DFT results

compound & case & method & remark & result \\
\hline
amorphous InGaZnO_x (In/Ga/Zn molar ratio 5/1/6) & O atom (bonded to 2 In and 2 Zn; to 2 In and 1 Zn without the defect; 3.29 Å from the defect) at an O vacancy holding one H (charge -1; as H on metal; the missing O was bonded to 3 In; nearest metals In at 1.9 Å, In at 2.2 Å, In at 2.4 Å, In at 2.5 Å and Ga at 3.6 Å) & HSE06 on r2SCAN geometries & such values missed their lab check; a learned potential made the glass; it may ionize in a larger cell; metals trap two of the electrons, and in HSE06 such forms are almost never as stable as charge +1; includes a lasting rearrangement of the glass & ¹⁷O QCC (C_Q) 4.16 MHz \\
amorphous InGaZnO_x (In/Ga/Zn molar ratio 3/1/1) & O atom (bonded to 3 In; 3.96 Å from the defect) at an O vacancy (charge +2; the missing O was bonded to 2 In and 1 Ga; nearest metals Ga at 1.9 Å, In at 2.2 Å, In at 2.2 Å, In at 3.4 Å and In at 3.8 Å) & HSE06 on r2SCAN geometries & such values missed their lab check; a learned potential made the glass; includes a lasting rearrangement of the glass & ¹⁷O QCC (C_Q) -3.08 MHz \\
amorphous In-Ga-O with In:Ga = 3:1 & O atom (bonded to 3 In and 1 Ga; 3.76 Å from the defect) at an O vacancy (charge +2; the missing O was bonded to 3 In; nearest metals In at 2.2 Å, In at 2.3 Å, In at 2.3 Å, In at 3.6 Å and In at 3.6 Å) & r2SCAN & such values missed their lab check; a learned potential made the glass & ¹⁷O QCC (C_Q) 2.36 MHz; quadrupolar asymmetry parameter η$_{Q}$ 0.29 \\
InGaZnO$_{4}$ in the amorphous phase & O atom (bonded to 2 Ga and 2 Zn; 3.98 Å from the defect) at interstitial H (charge -1; as a hydroxyl; nearest metals Zn at 2.1 Å, Ga at 2.4 Å, In at 2.5 Å, Zn at 2.6 Å and Zn at 2.7 Å) & HSE06 on r2SCAN geometries & such values missed their lab check; a learned potential made the glass; metals trap two of the electrons, and in HSE06 such forms are almost never as stable as charge +1; includes a lasting rearrangement of the glass & ¹⁷O QCC (C_Q) 2.25 MHz \\
amorphous InGaZnO_x (In/Ga/Zn molar ratio 10/1/1) & O atom (bonded to 2 In and 1 Ga; 3.75 Å from the defect) at interstitial H (charge -1; as a hydroxyl; nearest metals In at 2.4 Å, In at 2.5 Å, In at 2.5 Å, In at 2.6 Å and In at 3.1 Å) & r2SCAN & such values missed their lab check; a learned potential made the glass; it may ionize in a larger cell; metals trap two of the electrons, and in HSE06 such forms are almost never as stable as charge +1; includes a lasting rearrangement of the glass & ¹⁷O QCC (C_Q) 5.12 MHz; quadrupolar asymmetry parameter η$_{Q}$ 0.41 \\
amorphous In-Zn-O with In:Zn = 1:5 & O atom (bonded to 1 In and 3 Zn; 3.41 Å from the defect) at interstitial H (charge -1; as a hydroxyl; nearest metals Zn at 2.3 Å, Zn at 2.4 Å, Zn at 2.4 Å, Zn at 2.5 Å and In at 2.8 Å) & HSE06 on r2SCAN geometries & such values missed their lab check; a learned potential made the glass; it may ionize in a larger cell; metals trap two of the electrons, and in HSE06 such forms are almost never as stable as charge +1 & ¹⁷O QCC (C_Q) 2.70 MHz \\
amorphous InGaZnO_x (In/Ga/Zn molar ratio 1/3/6) & O atom (bonded to 2 In and 2 Zn; 3.04 Å from the defect) at an O vacancy (charge 0; the missing O was bonded to 4 Zn; nearest metals Zn at 1.6 Å, Zn at 1.7 Å, Zn at 1.8 Å, Zn at 1.9 Å and Zn at 2.7 Å) & LAK on r2SCAN geometries & such values missed their lab check; a learned potential made the glass & ¹⁷O QCC (C_Q) 1.54 MHz \\
amorphous InGaZnO_x (In/Ga/Zn molar ratio 4/2/3) & O atom (bonded to 3 In; 2.89 Å from the defect) at interstitial H (charge +1; as a hydroxyl; nearest metals Zn at 2.4 Å, In at 2.4 Å, In at 2.7 Å, In at 2.8 Å and In at 3.0 Å) & LAK on r2SCAN geometries & such values missed their lab check; a learned potential made the glass & ¹⁷O QCC (C_Q) 3.58 MHz \\
amorphous In-Ga-Zn oxide (In:Ga:Zn = 1:3:2) & O atom (bonded to 1 Ga and 2 Zn; 3.33 Å from the defect) at an O vacancy (charge +2; the missing O was bonded to 3 Ga; nearest metals Ga at 1.7 Å, Ga at 1.9 Å, Zn at 3.1 Å, Zn at 3.3 Å and Ga at 3.4 Å) & r2SCAN & such values missed their lab check; a learned potential made the glass; includes a lasting rearrangement of the glass & ¹⁷O QCC (C_Q) 4.36 MHz; quadrupolar asymmetry parameter η$_{Q}$ 0.58 \\
amorphous InGaZnO_x (In/Ga/Zn molar ratio 2/2/1) & O atom (bonded to 2 In, 1 Ga and 1 Zn at 1.87 to 2.33 Å), defect-free, quenched sample 4 & HSE06 on r2SCAN geometries & such values missed their lab check; a learned potential made the glass & ¹⁷O QCC (C_Q) -2.64 MHz \\
amorphous In-Ga-Zn oxide (In:Ga:Zn = 2:1:1) & O atom (bonded to 1 In, 1 Ga and 1 Zn at 1.78 to 2.06 Å), defect-free, quenched sample 5 & r2SCAN with semicore states & such values missed their lab check; a learned potential made the glass & ¹⁷O QCC (C_Q) 5.55 MHz \\
In$_{2}$O$_{3}$ in the amorphous phase & O atom (neighbours In at 2.06 Å (which has 4 O), In at 2.21 Å (4 O), In at 2.24 Å (5 O); 2.84 Å from the defect) at an O vacancy (charge 0; the missing O was bonded to 3 In; nearest metals In at 1.7 Å, In at 2.0 Å, In at 2.6 Å, In at 3.8 Å and In at 3.8 Å) & LAK on r2SCAN geometries & such values missed their lab check; a learned potential made the glass; it may ionize in a larger cell & ¹⁷O QCC (C_Q) 4.83 MHz; quadrupolar asymmetry parameter η$_{Q}$ 0.28 \\
amorphous InGaZnO_x (In/Ga/Zn molar ratio 4/1/1) & O atom (bonded to 3 In and 1 Ga; 2.48 Å from the defect) at an O vacancy (charge 0; the missing O was bonded to 2 In and 2 Ga; nearest metals Ga at 1.5 Å, Ga at 1.7 Å, In at 2.3 Å, In at 2.4 Å and Ga at 3.4 Å) & r2SCAN & such values missed their lab check; a learned potential made the glass; the structure isn't a minimum in HSE06 & ¹⁷O QCC (C_Q) 3.04 MHz; quadrupolar asymmetry parameter η$_{Q}$ 0.56 \\
amorphous InGaZnO_x (In/Ga/Zn molar ratio 3/1/2) & O atom (bonded to 2 In and 1 Zn; 3.54 Å from the defect) at an O vacancy (charge 0; the missing O was bonded to 2 In and 2 Zn; nearest metals Zn at 1.7 Å, In at 2.0 Å, Zn at 2.3 Å, In at 2.5 Å and In at 3.2 Å) & r2SCAN & such values missed their lab check; a learned potential made the glass; it may ionize in a larger cell & ¹⁷O QCC (C_Q) 3.42 MHz; quadrupolar asymmetry parameter η$_{Q}$ 0.55 \\
amorphous In-Ga-Zn oxide (In:Ga:Zn = 1:2:1) & O atom (bonded to 1 In, 1 Ga and 1 Zn; 2.69 Å from the defect) at an O vacancy holding one H (charge +1; as H on metal; the missing O was bonded to 1 In, 2 Ga and 1 Zn; nearest metals Zn at 1.9 Å, In at 2.0 Å, Ga at 2.4 Å, Ga at 2.9 Å and Ga at 3.2 Å) & LAK on r2SCAN geometries & such values missed their lab check; a learned potential made the glass; includes a lasting rearrangement of the glass & ¹⁷O QCC (C_Q) 4.38 MHz \\
amorphous In-Zn-O with In:Zn = 1:3 & O atom (bonded to 1 In and 3 Zn; 3.74 Å from the defect) at interstitial H (charge -1; as H on metal; nearest metals Zn at 1.6 Å, Zn at 1.7 Å, Zn at 2.6 Å, Zn at 2.6 Å and Zn at 2.8 Å) & HSE06 on r2SCAN geometries & such values missed their lab check; a learned potential made the glass; usually not the lowest form at this charge; includes a lasting rearrangement of the glass & ¹⁷O QCC (C_Q) -4.28 MHz \\
amorphous InGaZnO_x (In/Ga/Zn molar ratio 2/1/3) & O atom (bonded to 3 In and 1 Zn at 2.07 to 2.37 Å), defect-free, quenched sample 2 & LAK on r2SCAN geometries & such values missed their lab check; a learned potential made the glass & ¹⁷O QCC (C_Q) 2.61 MHz \\
amorphous In-Ga-Zn oxide (In:Ga:Zn = 1:1:2) & O atom (bonded to 1 In, 1 Ga and 2 Zn at 1.86 to 2.24 Å), defect-free, quenched sample 6 & HSE06 on r2SCAN geometries & such values missed their lab check; a learned potential made the glass; the sign means little, as η is near 1 & ¹⁷O QCC (C_Q) 2.54 MHz \\
amorphous In-Ga-Zn oxide (In:Ga:Zn = 2:1:2) & O atom (bonded to 2 In, 1 Ga and 1 Zn at 1.93 to 2.25 Å), defect-free, quenched sample 1 & r2SCAN & such values missed their lab check; a learned potential made the glass & ¹⁷O QCC (C_Q) -1.35 MHz; quadrupolar asymmetry parameter η$_{Q}$ 0.29 \\
amorphous In-Ga-O with In:Ga = 1:2 & O atom (bonded to 3 In and 1 Ga at 1.83 to 2.29 Å), defect-free, quenched sample 2 & LAK on r2SCAN geometries & such values missed their lab check; a learned potential made the glass & ¹⁷O QCC (C_Q) -2.24 MHz \\
Ga$_{2}$O$_{3}$ in the amorphous phase & O atom (bonded to 3 Ga; to 4 Ga without the defect; 2.40 Å from the defect) at interstitial H (charge -1; as H on metal; nearest metals Ga at 1.6 Å, Ga at 2.2 Å, Ga at 2.5 Å, Ga at 2.6 Å and Ga at 3.2 Å) & LAK on r2SCAN geometries & such values missed their lab check; a learned potential made the glass; usually not the lowest form at this charge; includes a lasting rearrangement of the glass & ¹⁷O QCC (C_Q) 4.48 MHz \\
amorphous In-Ga-O with In:Ga = 1:1 & O atom (bonded to 3 In and 1 Ga; 2.90 Å from the defect) at an O vacancy holding one H (charge +1; as H on metal; the missing O was bonded to 3 In and 1 Ga; nearest metals Ga at 1.9 Å, In at 2.2 Å, In at 2.5 Å, In at 2.8 Å and In at 3.2 Å) & LAK on r2SCAN geometries & such values missed their lab check; a learned potential made the glass & ¹⁷O QCC (C_Q) 1.99 MHz \\
amorphous In-Zn oxide (In:Zn = 5:1) & O atom (bonded to 4 In; 2.82 Å from the defect) at interstitial H (charge +1; as a hydroxyl; nearest metals In at 2.5 Å, In at 2.6 Å, In at 2.7 Å, In at 2.9 Å and In at 3.0 Å) & HSE06 on r2SCAN geometries & such values missed their lab check; a learned potential made the glass & ¹⁷O QCC (C_Q) 3.77 MHz \\